compound & symmetry & case & functional & remark & result \\
\hline
SiO2 layer on the 4H-SiC(11-20) surface & - & Si atom (bonded to 4 C at 1.86 to 1.97 Å; 3.0 Å from the defect's centre; 3.8 Å into the 4H-SiC from the interface) at a Si vacancy (charge +2; 2.2 Å into the 4H-SiC from the interface) in a stack & r²SCAN ΔSCF on HSE06 geometries & atoms' shifts narrowly missed their lab check; one small model of the interface; includes a wider rearrangement of the stack; atoms move off their sites; the frozen core made Si's shifts 12% too large in test molecules & Si 2p core-level shift relative to the mean binding energy inside defect-free 4H-SiC 0.96 eV \\
SiO2/Si(110) & - & Si atom (bonded to 2 O at 1.61 to 1.63 Å and 2 Si at 2.31 to 2.34 Å; bonded to the added O; 0.6 Å into the Si from the interface) at interstitial O (charge 0; 2.0 Å into the Si from the interface) in a stack & r²SCAN ΔSCF on HSE06 geometries & atoms' shifts narrowly missed their lab check; one small model of the interface; the frozen core made Si's shifts 12% too large in test molecules & change in the same atom's Si 2p binding energy on introducing the defect 0.63 eV \\
4H-SiC & P63mc & Ga on Si's site next to interstitial C, 4H polytype, charge +1, on the Si site with 4 C at 1.89 to 1.90 Å and the C site with 4 Si at 1.89 Å, atom: Si with 4 C at 1.85 to 1.87 Å, 2.6 Å from the defect & PBEsol ΔSCF on r²SCAN geometries & such values missed their lab check; the frozen core may make Si's shifts 10 to 20% too large & Si 2p XPS chemical shift vs. the equivalent site in the defect-free crystal 0.75 eV; Si 2p binding energy minus its site-averaged value in the defect-free lattice 0.78 eV \\
m-ZrO2 & - & Si_{Zr}–Ta_{Zr} complex, charge +1, atom: Si with 4 O at 1.64 to 1.71 Å, part of the defect & HSE06 ΔSCF on r²SCAN geometries & such values missed their lab check; the frozen core may make Si's shifts 10 to 20% too large & Si 2p core-level shift with respect to Si_Zr in the 0 charge state 0.01 eV \\
Si(001) channel with La-doped HfO2/SiO2 as gate dielectric & - & Si atom (bonded to 1 F at 1.60 Å, 1 O at 1.64 Å and 2 Si at 2.33 Å; bonded to the added F; 0.6 Å into the Si from the Si/SiO2 interface at the channel's upper face) at a Si dangling bond (backed by two Si and one O) with added F (charge 0; 0.1 Å into the amorphous SiO2 from the Si/SiO2 interface at the channel's upper face) in a stack & PBEsol ΔSCF on HSE06 geometries & atoms' shifts narrowly missed their lab check; one small model of the interface; the frozen core made Si's shifts 12% too large in test molecules & change in the same atom's Si 2p binding energy on introducing the defect 0.79 eV; initial-state contribution to the Si 2p core-level shift relative to the same atom without the defect 0.64 eV; final-state contribution to the Si 2p core-level shift relative to the same atom without the defect 0.15 eV \\
HfO2/Si(001) & - & Si atom (bonded to 1 B at 2.08 Å and 3 Si at 2.32 to 2.37 Å; bonded to the added B; 1.9 Å into the Si from the interface) at a Si dangling bond (backed by two Si and one O) with B in place of the Si (charge 0; 0.9 Å into the Si from the interface) in a stack & r²SCAN ΔSCF on HSE06 geometries & atoms' shifts narrowly missed their lab check; one small model of the interface; the frozen core made Si's shifts 12% too large in test molecules & change in the same atom's Si 2p binding energy on introducing the defect -0.04 eV \\
Si3N4 on the polar faces of Al0.25Ga0.75N & - & Si atom (bonded to 4 N at 1.66 to 1.87 Å; 1.8 Å from the defect's centre; 2.9 Å into the amorphous Si3N4 from the interface at the N face (000-1) of Al0.25Ga0.75N) at an N vacancy (charge +1; 2.3 Å into the amorphous Si3N4 from the interface at the N face (000-1) of Al0.25Ga0.75N) in a stack & PBEsol ΔSCF on HSE06 geometries & atoms' shifts narrowly missed their lab check; one small model of the interface; includes a wider rearrangement of the stack; a bond of the stack has broken; a lower structure may be missing; the frozen core made Si's shifts 12% too large in test molecules & E_B − ⟨E_B⟩ for Si 2p (average taken inside the amorphous Si3N4 without the defect) 0.22 eV; initial-state (IS) core-level shift ΔE_IS of Si 2p, with the mean binding energy inside the defect-free amorphous Si3N4 taken as zero 0.19 eV; final-state term in ΔE_B(Si 2p), taking the interior mean of the defect-free amorphous Si3N4 as zero 0.03 eV \\
SiO2-on-Si3N4 structure & - & Si atom (bonded to 2 O at 1.64 to 1.65 Å, 1 N at 1.70 Å and 1 Si at 2.38 Å; 1.5 Å from the defect's centre; 0.4 Å into the amorphous SiO2 from the interface) at an O vacancy (charge -1; spin moment 1 μB; 0.4 Å into the amorphous SiO2 from the interface) in a stack & PBEsol ΔSCF on HSE06 geometries & atoms' shifts narrowly missed their lab check; one small model of the interface; the mean of any spin-split line; the carrier is trapped on other atoms nearby; the frozen core made Si's shifts 12% too large in test molecules & change in the same atom's Si 2p binding energy on introducing the defect -1.39 eV \\
Si4O5N2/Si(001) & - & Si atom (bonded to 1 O at 1.68 Å and 3 Si at 2.32 to 2.36 Å; bonded to the added O; 1.0 Å into the Si from the interface) at a Si dangling bond (backed by three Si, a centre of the Pb family) with added OH (charge 0; 0.7 Å into the Si from the interface) in a stack & HSE06 ΔSCF & atoms' shifts narrowly missed their lab check; one small model of the interface; the frozen core made Si's shifts 12% too large in test molecules & Si 2p core-level shift relative to the mean binding energy inside defect-free Si 0.60 eV \\
SiO2/Si0.75Ge0.25(001) strained to Si & - & Si atom (bonded to 1 H at 1.48 Å, 2 O at 1.64 to 1.65 Å and 1 Si at 2.31 Å; bonded to the added H; 0.2 Å into the Si0.75Ge0.25 from the interface) at interstitial H (charge 0; spin moment 1 μB; 0.6 Å into the amorphous SiO2 from the interface) in a stack & r²SCAN ΔSCF on HSE06 geometries & atoms' shifts narrowly missed their lab check; one small model of the interface; the alloy is an ordered stand-in; the mean of any spin-split line; includes a wider rearrangement of the stack; the frozen core made Si's shifts 12% too large in test molecules & Si 2p core-level shift (CLS) from the mean binding energy inside the Si0.75Ge0.25 in the absence of the defect 1.98 eV \\
amorphous SiO2 on single-layer MoS2 & - & Si atom (bonded to 4 O at 1.58 to 1.76 Å; 2.3 Å from the defect's centre; 2.9 Å into the amorphous SiO2 from the interface) at an O vacancy (charge +2; 2.7 Å into the amorphous SiO2 from the interface) in a stack & r²SCAN ΔSCF on HSE06+D3(BJ) geometries & atoms' shifts narrowly missed their lab check; one small model of the interface; atoms move off their sites; not converged with the cell's size; the frozen core made Si's shifts 12% too large in test molecules & change in the same atom's Si 2p binding energy on introducing the defect 1.40 eV \\
Si3N4 on Si(111) & - & Si atom (bonded to 4 N at 1.71 to 1.76 Å; 3.2 Å from the defect's centre; 4.7 Å into the amorphous Si3N4 from the interface) at an N vacancy (charge +1; 3.6 Å into the amorphous Si3N4 from the interface) in a stack & HSE06 ΔSCF & atoms' shifts narrowly missed their lab check; one small model of the interface; atoms move off their sites; the frozen core made Si's shifts 12% too large in test molecules & change in the same atom's Si 2p binding energy on introducing the defect 0.54 eV \\
amorphous Al2O3 film on amorphous SiO2 & - & Si atom (bonded to 4 O at 1.56 to 1.76 Å; 3.8 Å from the defect's centre; 0.3 Å into the amorphous Al2O3 from the interface) at an O vacancy with added 2 H (charge +4; 2.4 Å into the amorphous Al2O3 from the interface) in a stack & PBEsol ΔSCF on HSE06 geometries & atoms' shifts narrowly missed their lab check; one small model of the interface; includes a wider rearrangement of the stack; an unsure alignment; atoms move off their sites; the passivant doesn't stay bonded at the defect; the frozen core made Si's shifts 12% too large in test molecules; includes this model's interface dipole & E_B − ⟨E_B⟩ for Si 2p (average taken inside the amorphous SiO2 without the defect) 1.52 eV; initial-state (IS) core-level shift ΔE_IS of Si 2p, with the mean binding energy inside the defect-free amorphous SiO2 taken as zero 1.76 eV; final-state term in ΔE_B(Si 2p), taking the interior mean of the defect-free amorphous SiO2 as zero -0.24 eV \\
SiO2/GaN (polar faces) & - & added Si atom (bonded to 3 N at 1.85 to 1.93 Å; 0.6 Å into the GaN from the interface at the Ga face (0001) of GaN) at a Ga dangling bond (backed by three N) with Si in place of the Ga (charge 0; 0.6 Å into the GaN from the interface at the Ga face (0001) of GaN) in a stack & HSE06 ΔSCF & atoms' shifts narrowly missed their lab check; one small model of the interface; the frozen core made Si's shifts 12% too large in test molecules; includes this model's interface dipole & E_B − ⟨E_B⟩ for Si 2p (average taken inside the amorphous SiO2 without the defect) -2.69 eV \\
metal-insulator-metal stack (amorphous SiO2, TiN(001) electrodes, O excess of 1.7 atoms/nm²) & - & Si atom (bonded to 3 O at 1.62 to 1.68 Å and 1 Si at 2.46 Å; 1.4 Å from the defect's centre; 3.5 Å into the amorphous SiO2 from the electrode's outer plane) at an O vacancy (3.9 Å into the amorphous SiO2 from the electrode's outer plane) in a stack & PBEsol ΔSCF on r²SCAN geometries & atoms' shifts narrowly missed their lab check; one small model of the interface; the frozen core made Si's shifts 12% too large in test molecules & change in the same atom's Si 2p binding energy on introducing the defect -0.65 eV; initial-state contribution to the Si 2p core-level shift relative to the same atom without the defect -0.11 eV; final-state contribution to the Si 2p core-level shift relative to the same atom without the defect -0.54 eV \\
(100)-oriented orthorhombic Hf0.5Zr0.5O2 on amorphous SiO2 & - & Si atom (bonded to 3 O at 1.74 to 1.93 Å; 3.2 Å from the defect's centre; 1.1 Å into the amorphous SiO2 from the interface) at an O vacancy with 2 La in place of Hf and Zr beside it (charge -2; 0.8 Å into the orthorhombic Hf0.5Zr0.5O2 from the interface) in a stack & r²SCAN ΔSCF on HSE06 geometries & atoms' shifts narrowly missed their lab check; one small model of the interface; the alloy is an ordered stand-in; the frozen core made Si's shifts 12% too large in test molecules & change in the same atom's Si 2p binding energy on introducing the defect -2.35 eV \\
coherent Si0.5Ge0.5/Si(001) heterostructure with Si0.5Ge0.5 strained to the substrate & - & Si atom (bonded to 4 Si at 2.35 to 2.63 Å; 2.1 Å from the defect's centre; 1.0 Å into the Si0.5Ge0.5 from the interface) at a Si vacancy (charge -2; 2.1 Å into the Si0.5Ge0.5 from the interface) in a stack & HSE06 ΔSCF & atoms' shifts narrowly missed their lab check; one small model of the interface; the frozen core made Si's shifts 12% too large in test molecules & Si 2p core-level shift (CLS) from the mean binding energy inside the Si0.5Ge0.5 in the absence of the defect -0.78 eV \\
Al2O3/Si(001) & - & Si atom (bonded to 1 P at 2.29 Å and 3 Si at 2.36 to 2.44 Å; bonded to the added P; 1.7 Å into the Si from the interface) at a Si dangling bond (backed by three Si) with P in place of the Si (charge 0; 0.7 Å into the Si from the interface) in a stack & PBEsol ΔSCF on HSE06 geometries & atoms' shifts narrowly missed their lab check; one small model of the interface; the frozen core made Si's shifts 12% too large in test molecules & Si 2p core-level shift relative to the mean binding energy inside defect-free Si 0.42 eV; Si 2p initial-state shift with respect to the average binding energy in the interior of the silicon without the defect 0.41 eV; total minus initial-state Si 2p binding energy shift, both relative to the interior average of the defect-free Si 0.01 eV \\
amorphous ZrO2 film on amorphous SiO2 & - & Si atom (bonded to 3 O at 1.61 to 1.65 Å and 1 Si at 2.58 Å; 1.4 Å from the defect's centre; 3.4 Å into the amorphous SiO2 from the interface) at an O vacancy (charge 0; 3.1 Å into the amorphous SiO2 from the interface) in a stack & HSE06 ΔSCF & atoms' shifts narrowly missed their lab check; one small model of the interface; the frozen core made Si's shifts 12% too large in test molecules & change in the same atom's Si 2p binding energy on introducing the defect -0.59 eV \\
HfSiO4 & I41/amd & vacancy of O next to a vacancy of O, charge +2, atom: Si with 2 O at 1.61 Å, 1.6 Å from the defect & r²SCAN ΔSCF & such values missed their lab check; the frozen core may make Si's shifts 10 to 20% too large & Si 2p XPS chemical shift relative to the defect-free host 0.37 eV; initial-state Si 2p binding-energy shift with respect to the pristine crystal 0.81 eV; ΔE_B(Si 2p) due to final-state effects (vs. the pristine host) -0.44 eV \\
Hf0.5Zr0.5O2/SiO2 gate stack on Si(001) & - & Si atom (bonded to 3 O at 1.66 to 1.69 Å and 1 Zr at 3.09 Å; 1.4 Å from the defect's centre; 0.2 Å into the amorphous SiO2 from the SiO2/Hf0.5Zr0.5O2 interface nearest the channel's lower face) at an O vacancy (charge 0; 0.9 Å into the amorphous Hf0.5Zr0.5O2 from the SiO2/Hf0.5Zr0.5O2 interface nearest the channel's lower face) in a stack & r²SCAN ΔSCF on HSE06 geometries & atoms' shifts narrowly missed their lab check; one small model of the interface; a final state kept from drawing electrons into an empty level; the frozen core made Si's shifts 12% too large in test molecules & change in the same atom's Si 2p binding energy on introducing the defect -1.59 eV \\
diamond cubic Si & Fd-3m & Te_{Si}–Zn_{Si} complex, charge 0, atom: Si with 3 Si at 2.34 to 2.36 Å and 1 Te at 2.59 Å, 2.6 Å from the defect & PBEsol ΔSCF on r²SCAN geometries & such values missed their lab check; one k-point can split like atoms by about 0.3 eV; the frozen core may make Si's shifts 10 to 20% too large & Si 2p XPS chemical shift relative to the defect-free host 0.55 eV \\
amorphous SiO2 film on amorphous InGaZnO4 & - & Si atom (bonded to 3 O at 1.58 to 1.69 Å and 1 F at 1.61 Å; bonded to the added F; 0.3 Å into the amorphous SiO2 from the interface) at an O vacancy with added H and F (charge +2; 0.3 Å into the amorphous InGaZnO4 from the interface) in a stack & r²SCAN ΔSCF on HSE06 geometries & atoms' shifts narrowly missed their lab check; one small model of the interface; includes a wider rearrangement of the stack; the frozen core made Si's shifts 12% too large in test molecules & change in the same atom's Si 2p binding energy on introducing the defect 1.52 eV \\
HfO2/SiO2 on s-Si0.5Ge0.5(001) (pseudomorphic to Si) & - & Si atom (bonded to 1 O at 1.65 Å, 2 Ge at 2.39 to 2.42 Å and 1 Si at 2.48 Å; 1.3 Å from the defect's centre; 0.4 Å into the Si0.5Ge0.5 from the Si0.5Ge0.5/SiO2 interface at the channel's upper face) at an O vacancy (charge 0; 0.1 Å into the amorphous SiO2 from the Si0.5Ge0.5/SiO2 interface at the channel's upper face) in a stack & r²SCAN ΔSCF on HSE06 geometries & atoms' shifts narrowly missed their lab check; one small model of the interface; the alloy is an ordered stand-in; the frozen core made Si's shifts 12% too large in test molecules & Si 2p core-level shift (CLS) from the mean binding energy inside the Si0.5Ge0.5 in the absence of the defect 1.11 eV \\
HfO2/SiO2 on s-Si0.75Ge0.25(001) (pseudomorphic to Si) & - & Si atom (bonded to 1 Cl at 2.08 Å, 2 Ge at 2.34 Å and 1 Si at 2.46 Å; bonded to the added Cl; 0.8 Å into the Si0.75Ge0.25 from the Si0.75Ge0.25/SiO2 interface at the channel's lower face) at a Si dangling bond (backed by two Ge and one Si) with added Cl (charge 0; 0.1 Å into the Si0.75Ge0.25 from the Si0.75Ge0.25/SiO2 interface at the channel's lower face) in a stack & HSE06 ΔSCF & atoms' shifts narrowly missed their lab check; one small model of the interface; the alloy is an ordered stand-in; the frozen core made Si's shifts 12% too large in test molecules & Si 2p core-level shift (CLS) from the mean binding energy inside the Si0.75Ge0.25 in the absence of the defect 0.76 eV \\